{"formula": "AgGeSiP3", "sg": "Cm", "xc": "AM05", "density of states within about 0.4 eV of the Fermi energy [states/eV per atom]": 0.137}
{"formula": "TiCo3", "sg": "R-3m", "case": "(0001) surface, 18.4 Å film", "xc": "PBEsol", "work function [eV]": 4.9}